Simulation summary

DFT (r2SCAN) predicts that an O atom (bonded to 3 In; 2.73 Å from the defect) at an O vacancy with one H 2.5 Å away (charge -1; as H on metal; the missing O was bonded to 4 In; the metals nearest to the vacant site are In at 1.6 Å, In at 1.9 Å, In at 2.4 Å, In at 2.6 Å and Zn at 3.6 Å) in indium zinc oxide (amorphous, 2 In per 1 Zn) (remark: such values missed their lab check; a learned potential made the glass; it may ionize in a larger cell; metals trap two of the electrons, and in HSE06 such forms are almost never as stable as charge +1) has a quadrupole coupling C_Q of ¹⁷O of 3.77 MHz and a field-gradient asymmetry η of 0.66.
RPBE on rescaled r2SCAN geometries predicts that a free-standing 2.15 nm diameter [111] nanowire of Al3Sc (space group Pm-3m) (151 atoms per repeat, as Al113Sc38, 300 K, current along the wire) (remark: not checked against measurements; the k-mesh may miscount a channel) has a ballistic conductance (Fermi level shifted by -0.2 eV) of 8.90 G₀, a ballistic conductance (Fermi level shifted by -0.1 eV) of 8.57 G₀, a ballistic conductance (Fermi level shifted by +0.1 eV) of 8.76 G₀ and a ballistic conductance (Fermi level shifted by +0.2 eV) of 7.86 G₀.
RPBE on rescaled r2SCAN geometries gives interstitial C in TaN (space group P-62m) (another low site, C takes a site of N and pushes that atom out, C next to 5 Ta, host N displaced off the lattice sites, 0.02 Å from the nearest ideal N site, displaced host atom 3.9 Å away) (remark: not checked against measurements; the lowest interstitial has a host atom off its site, which may take a high barrier to reach) a relative energy (above r2SCAN's most stable site, which has C next to 5 Ta, host N displaced off the lattice sites; without zero-point energy) of 0.04 eV.
HISS gives the complex formed by Fe on the Ga site and a Ga vacancy defect in wurtzite gallium(III) nitride (net magnetization 5 μB (q = -1), 6 μB (q = -2)) (remark: may be a broken-symmetry spin state; the spin is unsure; the carrier's state changes on the way, so the curve is extrapolated; from an extrapolated curve; such barriers missed their lab check, and real ones can be far lower) a classical capture barrier from the configuration-coordinate curves (electron capture at charge -1) of 0.72 eV.
hybrid DFT (HSE06) predicts that the complex formed by F on the O site and N on the O site in α-aluminium oxide (charge +1, spin 1/2, about C1 symmetry, nucleus: F with 3 Al at 1.89 to 2.16 Å, part of the defect, 2.66 Å from the atom with the most spin) (remark: in a test radical the isotropic part was over 25% off the all-electron value) has an isotropic ¹⁹F hyperfine coupling a of -12.3 MHz and an axial ¹⁹F hyperfine coupling b (A∥ = a + 2b) of 2.90 MHz.
r2SCAN+rVV10 gives the reaction Si-CH3 + CH3OH → Si-OCH3 + CH4 of one molecule with one Si-CH3 bond in OSG (SiCOH) with one methyl group per three Si atoms (modeled as Si30C10O55H30) (at the saddle point for cleavage of one 1.84 Å bond selected for a low-lying TS, attacked Si coordinated to 3 O and 1 C, departing C to 3 H and 1 Si at 110°, 111° and 112° relative to that bond) (remark: the glass is a bond-switching model) a Bader charge of the attacked Si of 3.19 e, a Bader charge of the leaving C of -0.55 e, a Bader charge of the molecule's O of -1.32 e and a Bader charge of the transferred H of 0.57 e.
LAK on r2SCAN geometries gives an O atom (bonded to 2 In and 1 Ga; to 3 In and 1 Ga without the defect; 2.89 Å from the defect) at an O vacancy (charge +2; the missing O was bonded to 2 In and 1 Ga; nearest metals In at 2.0 Å, In at 2.1 Å, Ga at 2.4 Å, In at 2.9 Å and Ga at 3.4 Å) in amorphous In-Ga oxide (In:Ga = 2:1) (remark: such values missed their lab check; a learned potential made the glass; includes a lasting rearrangement of the glass) a quadrupole coupling C_Q of ¹⁷O of 4.04 MHz.
r2SCAN on HSE06 geometries predicts that Au on Si's site next to interstitial Li in diamond cubic Si (space group Fd-3m) (charge +1, spin 3/2, about C3v symmetry, nucleus: Si with 4 Si at 2.35 to 2.36 Å, 5.86 Å from the atom with the most spin, mean of 3 alike) (remark: the ground state is unsure; the isotropic part lacks core polarization) has an isotropic ²⁹Si hyperfine coupling a of -6.68 MHz and an axial ²⁹Si hyperfine coupling b (A∥ = a + 2b) of -1.77 MHz.